Task: estimate the r2SCAN+rVV10 result for wurtzite Al0.75Sc0.25N co-doped with Ca (2.08% of cation sites) and Si (2.08% of cation sites) (stress-free, Al34Sc12SiCaN48 SQS supercell, one configuration).
Answer: effective coordination number of aluminum 4.0, mean bond length around Al 1.902 Å, effective coordination number of scandium 4.0, mean bond length around Sc 2.073 Å, effective coordination number of calcium 4.0 and mean bond length around Ca 2.239 Å

Task: estimate the r2SCAN+rVV10 result for layered hexagonal (held flat) AlN with Lu on 8.33% of the cation sites (clamped to the wurtzite phase's (0001) plane at -3% biaxial strain, one quasi-random Al44Lu4N48 cell).
Answer: effective coordination number of aluminum 3.1, mean bond length around Al 1.757 Å, effective coordination number of lutetium 4.1, mean bond length around Lu 2.055 Å, effective coordination number of nitrogen 3.0 and mean bond length around N 1.763 Å

Q: What does r2SCAN+rVV10 give for La-doped wurtzite Al0.75Sc0.25N with La on 2.08% of cation sites (stress-free, Al35Sc12LaN48 SQS supercell, one configuration)?
A: The effective coordination number of aluminum is 4.0, the mean bond length around Al is 1.905 Å, the effective coordination number of scandium is 4.0, the mean bond length around Sc is 2.077 Å, the effective coordination number of lanthanum is 4.0 and the mean bond length around La is 2.307 Å.

Q: What does r2SCAN+rVV10 give for HfO2:Al (12.5 cat%) in the monoclinic P21/c phase with compensating V_O on 3.12% of sites (epitaxially strained to the (111) plane of the polar phase at +2% biaxial strain, in its own lowest-energy orientation, single Hf28Al4O62 SQS) (remark: the monoclinic phase is strongly distorted)?
A: The effective coordination number of aluminum is 4.7, the mean bond length around Al is 1.853 Å, the effective coordination number of hafnium is 5.9, the mean bond length around Hf is 2.101 Å, the effective coordination number of oxygen is 2.9 and the mean bond length around O is 2.062 Å.

Q: What does r2SCAN+rVV10 give for wurtzite AlN with Mg on 4.17% of the cation sites and Sn on 4.17% of the cation sites (stress-free, one quasi-random Al44Mg2Sn2N48 cell)?
A: The effective coordination number of aluminum is 4.0, the mean bond length around Al is 1.892 Å, the effective coordination number of magnesium is 4.0, the mean bond length around Mg is 2.036 Å, the effective coordination number of tin is 4.0 and the mean bond length around Sn is 2.039 Å.

Task: estimate the r2SCAN+rVV10 result for zinc blende AlN with Yb on 33.3% of the cation sites (stress-free, one quasi-random Al32Yb16N48 cell).
Answer: effective coordination number of aluminum 4.0, mean bond length around Al 1.919 Å, effective coordination number of ytterbium 4.0, mean bond length around Yb 2.182 Å, effective coordination number of nitrogen 3.6 and mean bond length around N 1.965 Å

Q: What does r2SCAN+rVV10 give for sphalerite-type AlN with Be and Si occupying 12.5% and 12.5% of the cation sublattice, respectively (stress-free, Al36Be6Si6N48 SQS supercell, one configuration)?
A: The effective coordination number of aluminum is 4.0, the mean bond length around Al is 1.879 Å, the effective coordination number of silicon is 3.9, the mean bond length around Si is 1.765 Å, the effective coordination number of beryllium is 3.8 and the mean bond length around Be is 1.808 Å.

Task: estimate the r2SCAN+rVV10 result for In-doped wurtzite AlN with In on 16.7% of cation sites ((0001)-oriented film at +3% biaxial strain, single Al40In8N48 special quasirandom structure).
Answer: effective coordination number of aluminum 4.0, mean bond length around Al 1.928 Å, effective coordination number of indium 4.0, mean bond length around In 2.146 Å, effective coordination number of nitrogen 3.8 and mean bond length around N 1.946 Å

Task: estimate the r2SCAN+rVV10 result for wurtzite AlN co-doped with Mg (16.7% of cation sites) and Zr (16.7% of cation sites) ((0001)-oriented film at +3% biaxial strain, single Al32Mg8Zr8N48 special quasirandom structure).
Answer: effective coordination number of aluminum 3.9, mean bond length around Al 1.924 Å, effective coordination number of magnesium 4.0, mean bond length around Mg 2.096 Å, effective coordination number of zirconium 4.1 and mean bond length around Zr 2.091 Å

Q: What does r2SCAN+rVV10 give for Al,Ge-codoped polar orthorhombic (Pca2_1) ZrO2 with Al on 6.25% and Ge on 3.12% of the cation sites and compensating vacancies on 1.56% of the O sites (stress-free, Zr29Al2GeO63 SQS supercell, one configuration) (remark: the polar phase is strongly distorted)?
A: The effective coordination number of aluminum is 4.9, the mean bond length around Al is 1.892 Å, the effective coordination number of zirconium is 6.4, the mean bond length around Zr is 2.133 Å, the effective coordination number of germanium is 5.7 and the mean bond length around Ge is 1.896 Å.

Q: What does r2SCAN+rVV10 give for tetragonal (P42/nmc) Hf0.5Zr0.5O2 co-doped with Al on 6.25% and Ga on 6.25% of the cation sites, with compensating vacancies on 3.12% of the O sites (stress-free, Hf14Zr14Al2Ga2O62 SQS supercell, one configuration) (remark: the tetragonal cell is distorted, and is tetragonal only on average)?
A: The effective coordination number of aluminum is 4.5, the mean bond length around Al is 1.841 Å, the effective coordination number of hafnium is 6.4, the mean bond length around Hf is 2.121 Å, the effective coordination number of zirconium is 6.6 and the mean bond length around Zr is 2.146 Å.

Q: What does r2SCAN+rVV10 give for sphalerite-type AlN with Mg and Ti occupying 4.17% and 4.17% of the cation sublattice, respectively (stress-free, Al44Mg2Ti2N48 SQS supercell, one configuration)?
A: The effective coordination number of aluminum is 4.0, the mean bond length around Al is 1.892 Å, the effective coordination number of titanium is 4.0, the mean bond length around Ti is 1.916 Å, the effective coordination number of magnesium is 4.0 and the mean bond length around Mg is 2.029 Å.

Q: What does r2SCAN+rVV10 give for AlN:Zn,W (6.25 and 2.08 cat%, respectively), layered hexagonal structure with the layers fixed flat (stress-free, Al44Zn3WN48 SQS supercell, one configuration)?
A: The effective coordination number of aluminum is 4.6, the mean bond length around Al is 1.944 Å, the effective coordination number of zinc is 4.6, the mean bond length around Zn is 2.054 Å, the effective coordination number of tungsten is 4.6 and the mean bond length around W is 1.931 Å.

Q: What does r2SCAN+rVV10 give for wurtzite-type AlN containing Zr at 6.25% of cation sites and charge-balancing cation vacancies at 2.08% of cation sites ((0001)-oriented film at -3% biaxial strain, single Al44Zr3N48 special quasirandom structure)?
A: The effective coordination number of aluminum is 4.0, the mean bond length around Al is 1.866 Å, the effective coordination number of zirconium is 3.9, the mean bond length around Zr is 2.024 Å, the effective coordination number of nitrogen is 3.9 and the mean bond length around N is 1.872 Å.

Task: estimate the r2SCAN+rVV10 result for Al,Y-codoped m-Hf0.5Zr0.5O2 (P21/c), 3.12% Al and 3.12% Y per cation site, compensating V_O on 1.56% of O sites (stress-free, Hf15Zr15AlYO63 SQS supercell, one configuration).
Answer: effective coordination number of aluminum 4.9, mean bond length around Al 1.908 Å, effective coordination number of hafnium 6.7, mean bond length around Hf 2.125 Å, effective coordination number of zirconium 6.6 and mean bond length around Zr 2.137 Å

Task: estimate the r2SCAN+rVV10 result for tetragonal (P42/nmc) Hf0.5Zr0.5O2 co-doped with Al on 6.25% and Ge on 3.12% of the cation sites, with compensating vacancies on 1.56% of the O sites (stress-free, Zr15Hf14Al2GeO63 SQS supercell, one configuration) (remark: the tetragonal cell is distorted, and is tetragonal only on average).
Answer: effective coordination number of aluminum 4.1, mean bond length around Al 1.798 Å, effective coordination number of hafnium 6.5, mean bond length around Hf 2.128 Å, effective coordination number of zirconium 6.6 and mean bond length around Zr 2.144 Å

Q: What does r2SCAN+rVV10 give for h-BN-like AlN with 6.25% Hf and 2.08% compensating vacancies on the cation sublattice, constrained to be planar (stress-free, Al44Hf3N48 SQS supercell, one configuration)?
A: The effective coordination number of aluminum is 4.5, the mean bond length around Al is 1.944 Å, the effective coordination number of hafnium is 4.9, the mean bond length around Hf is 2.065 Å, the effective coordination number of nitrogen is 4.4 and the mean bond length around N is 1.951 Å.

Task: estimate the r2SCAN+rVV10 result for vacancy-compensated layered hexagonal Al0.67Sc0.33N (buckling fixed at zero, 12.5 cation% Mg, 4.17% of N sites vacant) (stress-free, Al26Sc16Mg6N46 SQS supercell, one configuration).
Answer: effective coordination number of aluminum 4.4, mean bond length around Al 1.966 Å, effective coordination number of scandium 4.7, mean bond length around Sc 2.115 Å, effective coordination number of magnesium 4.0 and mean bond length around Mg 2.078 Å

Q: What does r2SCAN+rVV10 give for Gd-substituted AlN in the rocksalt structure (Gd cation-site fraction 8.33%) (stress-free, Al44Gd4N48 SQS supercell, one configuration)?
A: The effective coordination number of aluminum is 5.7, the mean bond length around Al is 2.040 Å, the effective coordination number of gadolinium is 6.0, the mean bond length around Gd is 2.267 Å, the effective coordination number of nitrogen is 5.6 and the mean bond length around N is 2.051 Å.

Q: What does r2SCAN+rVV10 give for wurtzite AlN with Ga on 16.7% of the cation sites and Lu on 16.7% of the cation sites (stress-free, one quasi-random Al32Ga8Lu8N48 cell)?
A: The effective coordination number of aluminum is 4.0, the mean bond length around Al is 1.905 Å, the effective coordination number of gallium is 4.0, the mean bond length around Ga is 1.960 Å, the effective coordination number of lutetium is 4.0 and the mean bond length around Lu is 2.145 Å.

Q: What does r2SCAN+rVV10 give for wurtzite AlN co-doped with Ca (8.33% of cation sites) and Sn (8.33% of cation sites) (stress-free, Al40Ca4Sn4N48 SQS supercell, one configuration)?
A: The effective coordination number of aluminum is 3.9, the mean bond length around Al is 1.900 Å, the effective coordination number of calcium is 4.0, the mean bond length around Ca is 2.240 Å, the effective coordination number of tin is 4.1 and the mean bond length around Sn is 2.059 Å.

Q: What does r2SCAN+rVV10 give for Al0.67Sc0.33N:Mg,Hf (2.08 and 2.08 cat%, respectively), layered hexagonal structure with the layers fixed flat (stress-free, Al30Sc16HfMgN48 SQS supercell, one configuration)?
A: The effective coordination number of aluminum is 4.5, the mean bond length around Al is 1.978 Å, the effective coordination number of scandium is 4.9, the mean bond length around Sc is 2.112 Å, the effective coordination number of magnesium is 4.7 and the mean bond length around Mg is 2.118 Å.

Task: estimate the r2SCAN+rVV10 result for wurtzite AlN with Sc on 41.7% of the cation sites (stress-free, one quasi-random Al28Sc20N48 cell).
Answer: effective coordination number of aluminum 4.0, mean bond length around Al 1.912 Å, effective coordination number of scandium 4.0, mean bond length around Sc 2.076 Å, effective coordination number of nitrogen 3.8 and mean bond length around N 1.963 Å

Task: estimate the r2SCAN+rVV10 result for HfO2 (polar orthorhombic, No. 29) doped with Al and Nb on 3.12% and 3.12% of the cation sites respectively (stress-free, Hf30AlNbO64 SQS supercell, one configuration).
Answer: effective coordination number of aluminum 5.5, mean bond length around Al 1.967 Å, effective coordination number of hafnium 6.7, mean bond length around Hf 2.128 Å, effective coordination number of niobium 6.5 and mean bond length around Nb 2.042 Å

Task: estimate the r2SCAN+rVV10 result for wurtzite AlN co-doped with Ca (8.33% of cation sites) and Zr (8.33% of cation sites) ((0001)-oriented film at 0% biaxial strain, single Al40Ca4Zr4N48 special quasirandom structure).
Answer: effective coordination number of aluminum 3.9, mean bond length around Al 1.901 Å, effective coordination number of calcium 4.0, mean bond length around Ca 2.251 Å, effective coordination number of zirconium 4.1 and mean bond length around Zr 2.069 Å